Computed values

Compound & Space group & Functional & Result & measured \\
\hline
Ba$_2$O$_4$V & I4/mmm, #139 & SevenNet-l3i5 (machine-learned potential) & VRH shear modulus G 39.28 GPa; VRH-averaged elastic modulus E 100.8 GPa; stiffness matrix element C11 127.7 GPa; stiffness matrix element C12 59.33 GPa; stiffness matrix element C13 49.50 GPa; stiffness matrix element C33 123.5 GPa & - \\
S$_5$TeZn$_6$ & P31m, #157 & PET-OMAD-S (machine-learned potential) & VRH shear modulus G 31.22 GPa; VRH-averaged elastic modulus E 81.52 GPa; highest Gamma-point phonon wavenumber of the calculated cell 331.8 cm-1; excess enthalpy over a mechanical mixture of P63mc ZnTe and P63mc ZnS 25.48 meV per atom; VRH Poisson's ratio 0.305; longitudinal sound velocity v$_l$ (polycrystalline) 4.928 km s⁻¹ & - \\
Pt6Ag3AuCu4 & P1 & PET-OMAD-S (machine-learned potential) & VRH shear modulus G 45.76 GPa; VRH-averaged elastic modulus E 126.8 GPa; highest Gamma-point phonon wavenumber of the calculated cell 211.0 cm-1; excess enthalpy over a mechanical mixture of C2/m Pt$_3$Ag$_2$Cu$_2$ and C2/m Pt$_3$Au$_2$Cu$_2$ -2.031 meV per atom; VRH Poisson's ratio 0.386; longitudinal sound velocity v$_l$ (polycrystalline) 3.930 km s⁻¹ & - \\
AgTaN$_{2}$ & I$\bar{4}$2d, no. 122 & PET-OMAD-S (machine-learned potential) & VRH shear modulus G 24.38 GPa; VRH-averaged elastic modulus E 69.00 GPa; stiffness matrix element C11 163.6 GPa; stiffness matrix element C12 117.8 GPa; stiffness matrix element C13 120.8 GPa; stiffness matrix element C33 176.0 GPa & - \\
Ir$_8$Ni & I4/mmm, #139 & SevenNet-0 (machine-learned potential) & VRH shear modulus G 67.06 GPa; VRH-averaged elastic modulus E 188.0 GPa; stiffness matrix element C11 427.5 GPa; stiffness matrix element C12 241.3 GPa; stiffness matrix element C13 289.1 GPa; stiffness matrix element C33 366.8 GPa & - \\
Co$_3$Ni$_4$Pd & R3m, #160 & SevenNet-l3i5 (machine-learned potential) & VRH shear modulus G 83.64 GPa; VRH-averaged elastic modulus E 223.7 GPa; stiffness matrix element C11 378.4 GPa; stiffness matrix element C12 186.6 GPa; stiffness matrix element C13 138.2 GPa; stiffness matrix element C33 381.4 GPa & - \\
Ca$_3$Ge$_4$InLaSn & Pm, #6 & SevenNet-l3i5 (machine-learned potential) & VRH shear modulus G 18.87 GPa; VRH-averaged elastic modulus E 50.11 GPa; highest Gamma-point phonon wavenumber of the calculated cell 187.0 cm-1; excess enthalpy over a mechanical mixture of P4/m La$_4$InSnGe$_4$ and P4/m Ca$_4$InSnGe$_4$ -3.214 meV per atom; VRH Poisson's ratio 0.328; longitudinal sound velocity v$_l$ (polycrystalline) 3.774 km s⁻¹ & - \\
CsPdRbS$_2$ & Imm2, #44 & PET-MAD-S 1.6 (machine-learned potential) & VRH shear modulus G 14.58 GPa; VRH-averaged elastic modulus E 38.34 GPa; VRH Poisson's ratio 0.315; longitudinal sound velocity v$_l$ (polycrystalline) 3.412 km s⁻¹; isotropic aggregate V$_S$ 1.773 km s⁻¹; θ$_D$^el 194.9 K & - \\
CoTi$_2$W & Cmmm, #65 & EAM (force field) & VRH shear modulus G 63.04 GPa; VRH-averaged elastic modulus E 167.9 GPa; stiffness matrix element C11 224.1 GPa; stiffness matrix element C12 133.5 GPa; stiffness matrix element C13 147.3 GPa; stiffness matrix element C33 194.2 GPa & - \\
CdHg$_3$Se$_3$Te & R3m, #160 & GGA-PBEsol & VRH shear modulus G 13.87 GPa; VRH-averaged elastic modulus E 37.98 GPa; stiffness matrix element C11 70.93 GPa; stiffness matrix element C12 38.50 GPa; stiffness matrix element C13 34.84 GPa; stiffness matrix element C33 76.74 GPa & - \\
SrCaO2 & I41/amd & GGA-PBEsol & VRH shear modulus G 67.31 GPa; VRH-averaged elastic modulus E 165.9 GPa; stiffness matrix element C11 200.2 GPa; stiffness matrix element C12 51.33 GPa; stiffness matrix element C13 53.98 GPa; stiffness matrix element C33 210.5 GPa & - \\
Ba3SrSeTe3 & Amm2 & PET-OMAD-S (machine-learned potential) & VRH shear modulus G 18.25 GPa; VRH-averaged elastic modulus E 46.33 GPa; highest Gamma-point phonon wavenumber of the calculated cell 127.5 cm-1; excess enthalpy over a mechanical mixture of Cmmm Ba$_4$SeTe$_3$ and Cmmm Sr$_4$SeTe$_3$ 12.69 meV per atom; VRH Poisson's ratio 0.270; longitudinal sound velocity v$_l$ (polycrystalline) 3.354 km s⁻¹ & - \\
Cl$_3$FH$_2$Na$_6$ & Cm, #8 & GGA-PBEsol & VRH shear modulus G 14.11 GPa; VRH-averaged elastic modulus E 35.56 GPa; highest Gamma-point phonon wavenumber of the calculated cell 733.4 cm-1; excess enthalpy over a mechanical mixture of P$\bar{3}$m1 Na$_3$HF$_2$ and P$\bar{3}$m1 Na$_3$HCl$_2$ 27.42 meV per atom; VRH Poisson's ratio 0.260; longitudinal sound velocity v$_l$ (polycrystalline) 4.612 km s⁻¹ & - \\
Mg3TiRh4 & R-3m & PET-OMAD-S (machine-learned potential) & VRH shear modulus G 70.03 GPa; VRH-averaged elastic modulus E 180.2 GPa; stiffness matrix element C11 236.6 GPa; stiffness matrix element C12 95.04 GPa; stiffness matrix element C13 87.43 GPa; stiffness matrix element C33 251.3 GPa & - \\
hexagonal lutetia & - & MACE-MPA-0 (machine-learned potential) & VRH shear modulus G 55.11 GPa; VRH-averaged elastic modulus E 148.8 GPa; stiffness matrix element C11 283.3 GPa; stiffness matrix element C12 157.5 GPa; stiffness matrix element C13 107.5 GPa; stiffness matrix element C33 210.4 GPa & Lu2O3 (Mn2O3 type, Ia-3): shear modulus = 69.31 GPa (polycrystal, 293 K, 96% dense, resonance); Lu2O3 (cubic, Ia-3): Young's modulus = 180 GPa \\
ordered InP$_{0.5}$Sb$_{0.5}$ & Ima2, #46 & GGA-PBEsol & VRH shear modulus G 23.92 GPa; VRH-averaged elastic modulus E 62.19 GPa; VRH Poisson's ratio 0.300; calculated Vickers hardness (empirical relation) 3.611 GPa; longitudinal sound velocity v$_l$ (polycrystalline) 3.965 km s⁻¹; isotropic aggregate V$_S$ 2.119 km s⁻¹ & - \\
NiRb$_2$S$_2$ & Immm, #71 & MACE-MPA-0+D3(BJ) (machine-learned potential) & VRH shear modulus G 13.57 GPa; VRH-averaged elastic modulus E 36.42 GPa; VRH Poisson's ratio 0.342 & - \\
Co$_2$InY$_2$ & C2/c, #15 & MACE-MPA-0 (machine-learned potential) & VRH shear modulus G 34.51 GPa; VRH-averaged elastic modulus E 89.64 GPa; highest Gamma-point phonon wavenumber of the calculated cell 248.2 cm-1; VRH Poisson's ratio 0.299; longitudinal sound velocity v$_l$ (polycrystalline) 4.216 km s⁻¹; isotropic aggregate V$_S$ 2.259 km s⁻¹ & - \\
wurtz-stannite AgCd2GaSe4 & Pmn21 & PET-OMAD-S+D3(BJ) (machine-learned potential) & VRH shear modulus G 15.12 GPa; VRH-averaged elastic modulus E 41.77 GPa; VRH Poisson's ratio 0.381; longitudinal sound velocity v$_l$ (polycrystalline) 3.659 km s⁻¹; isotropic aggregate V$_S$ 1.603 km s⁻¹; θ$_D$^el 183.4 K & - \\
NiRh$_4$Zn & C2/m, #12 & PET-OMat-S (machine-learned potential) & VRH shear modulus G 92.14 GPa; VRH-averaged elastic modulus E 239.8 GPa; VRH Poisson's ratio 0.301; longitudinal sound velocity v$_l$ (polycrystalline) 5.437 km s⁻¹; isotropic aggregate V$_S$ 2.900 km s⁻¹; θ$_D$^el 404.8 K & - \\
F$_3$N$_2$OSr$_6$ & C2/m, #12 & SevenNet-0 (machine-learned potential) & VRH shear modulus G 30.13 GPa; VRH-averaged elastic modulus E 77.54 GPa; VRH Poisson's ratio 0.287; longitudinal sound velocity v$_l$ (polycrystalline) 4.706 km s⁻¹; isotropic aggregate V$_S$ 2.573 km s⁻¹; θ$_D$^el 319.8 K & - \\
AuBaSiZn$_2$ & I4mm, #107 & PET-OMat-S (machine-learned potential) & VRH shear modulus G 25.20 GPa; VRH-averaged elastic modulus E 65.99 GPa; stiffness matrix element C11 90.61 GPa; stiffness matrix element C12 32.07 GPa; stiffness matrix element C13 46.94 GPa; stiffness matrix element C33 87.54 GPa & - \\
TaIrO4 & C2/m & GGA-PBEsol & VRH shear modulus G 55.95 GPa; VRH-averaged elastic modulus E 153.8 GPa; VRH Poisson's ratio 0.374; longitudinal sound velocity v$_l$ (polycrystalline) 5.487 km s⁻¹; isotropic aggregate V$_S$ 2.460 km s⁻¹ & - \\
Ba$_2$BiLi$_8$Sb$_3$ & Pm, #6 & PET-OMAD-S+D3(BJ) (machine-learned potential) & VRH shear modulus G 24.35 GPa; VRH-averaged elastic modulus E 58.41 GPa; highest Gamma-point phonon wavenumber of the calculated cell 410.7 cm-1; excess enthalpy over a mechanical mixture of R$\bar{3}$m Li$_4$BaBi$_2$ and R$\bar{3}$m Li$_4$BaSb$_2$ 0.669 meV per atom; VRH Poisson's ratio 0.199; longitudinal sound velocity v$_l$ (polycrystalline) 3.695 km s⁻¹ & - \\
Ag$_4$Cu$_5$ & C2/m, #12 & EAM (force field) & VRH shear modulus G 25.43 GPa; VRH-averaged elastic modulus E 71.23 GPa; VRH Poisson's ratio 0.401; longitudinal sound velocity v$_l$ (polycrystalline) 4.025 km s⁻¹; isotropic aggregate V$_S$ 1.639 km s⁻¹; θ$_D$^el 226.0 K & - \\
Co$_4$Cr$_3$Fe & Fmm2, #42 & PET-OMat-S (machine-learned potential) & VRH shear modulus G 124.2 GPa; VRH-averaged elastic modulus E 313.0 GPa; highest Gamma-point phonon wavenumber of the calculated cell 316.5 cm-1; excess enthalpy over a mechanical mixture of Pmma CrCo and Pmma FeCo -5.812 meV per atom; VRH Poisson's ratio 0.260; longitudinal sound velocity v$_l$ (polycrystalline) 6.627 km s⁻¹ & - \\
Pd$_2$PtYb & P4/mmm, #123 & PET-OMat-S (machine-learned potential) & VRH shear modulus G 61.81 GPa; VRH-averaged elastic modulus E 162.5 GPa; excess enthalpy over a mechanical mixture of Pm$\bar{3}$m YbPt$_3$ and Pm$\bar{3}$m YbPd$_3$ -8.644 meV per atom; VRH Poisson's ratio 0.314; longitudinal sound velocity v$_l$ (polycrystalline) 4.016 km s⁻¹; isotropic aggregate V$_S$ 2.090 km s⁻¹ & - \\
Ag$_{10}$AsPZn$_2$ & I4/mmm, #139 & PET-OMat-S (machine-learned potential) & VRH shear modulus G 18.81 GPa; VRH-averaged elastic modulus E 52.16 GPa; highest Gamma-point phonon wavenumber of the calculated cell 216.1 cm-1; excess enthalpy over a mechanical mixture of P4/mmm Ag$_5$ZnP and P4/mmm Ag$_5$ZnAs 1.339 meV per atom; VRH Poisson's ratio 0.386; longitudinal sound velocity v$_l$ (polycrystalline) 3.462 km s⁻¹ & - \\
CoCu & R3m & PET-OMat-S (machine-learned potential) & VRH shear modulus G 69.48 GPa; VRH-averaged elastic modulus E 182.9 GPa; stiffness matrix element C11 296.7 GPa; stiffness matrix element C12 128.0 GPa; stiffness matrix element C13 88.21 GPa; stiffness matrix element C33 293.6 GPa & - \\
Cl$_2$GeY$_2$ & R$\bar{3}$m, #166 & rVV10 & VRH shear modulus G 17.62 GPa; VRH-averaged elastic modulus E 44.45 GPa; stiffness matrix element C11 79.84 GPa; stiffness matrix element C12 23.79 GPa; stiffness matrix element C13 15.53 GPa; stiffness matrix element C33 35.29 GPa & - \\
CuIr$_2$Ta & I4/mmm, #139 & PET-MAD-S 1.6 (machine-learned potential) & VRH shear modulus G 85.24 GPa; VRH-averaged elastic modulus E 228.0 GPa; stiffness matrix element C11 290.4 GPa; stiffness matrix element C12 201.4 GPa; stiffness matrix element C13 207.5 GPa; stiffness matrix element C33 286.4 GPa & - \\
Cd$_2$Mg$_2$S$_5$Zn & Cm, #8 & SevenNet-l3i5 (machine-learned potential) & VRH shear modulus G 18.48 GPa; VRH-averaged elastic modulus E 49.91 GPa; VRH Poisson's ratio 0.350; longitudinal sound velocity v$_l$ (polycrystalline) 4.783 km s⁻¹; isotropic aggregate V$_S$ 2.295 km s⁻¹; θ$_D$^el 267.8 K & - \\